Simulation summary

harmonic transition-state theory on rev-vdW-DF2 predicts that RuF* → Ru* + F* on B-precovered Ru(0001) (23.6 B/nm²) (slab area 1.02 × 10⁻¹⁴ cm² per cell) (remark: this method missed its lab check on clean surfaces' barriers; the surface itself rearranges; the layer rearranges into a lower form than its reference; the layer has a lower arrangement that the search missed; the search may have missed a lower arrangement of the layer; only an estimate, as no saddle converged) has a log10(k<sub>rev</sub>/s⁻¹) at 300 °C, per site at unit coverages of 7.9.
harmonic transition-state theory on RPBE//rev-vdW-DF2 gives the reaction MoH2(Cp)* → MoH2* + (Cp)* on Si-terminated tetragonal MoSi2(112) (remark: the surface itself rearranges; a much lower path may exist; the saddle is mainly another motion than the bond's breaking) a log10(k<sub>rev</sub>/s⁻¹) at 300 °C, per site at unit coverages of 6.1.
harmonic transition-state theory on rev-vdW-DF2 predicts that Zn(C<sub>2</sub>H<sub>5</sub>)<sub>2</sub>* dissociation into Zn(C<sub>2</sub>H<sub>5</sub>)* and C<sub>2</sub>H<sub>5</sub>* on Cu(111) (remark: this method missed its lab check on barriers; it probably has a faster way to split; no saddle, as the path falls straight to the products; a reactant or product has no intact minimum) has a log10(k<sub>rev</sub>/s⁻¹) at 300 °C, per site at unit coverages of 9.5.
harmonic transition-state theory on RPBE//rev-vdW-DF2 gives the step in which adsorbed MoO(CH<sub>3</sub>)Cl<sub>2</sub> and adsorbed H react to give adsorbed MoOCl<sub>2</sub> and adsorbed CH<sub>4</sub> on Mo(110) (remark: a lower path, on which other bonds change too, may exist; the barrier may be far too high, as the path may not begin at the reactant's lowest pose; further bonds break past the saddle) a log10(k<sub>rev</sub>/s⁻¹) at 300 °C, per site at unit coverages of -4.4.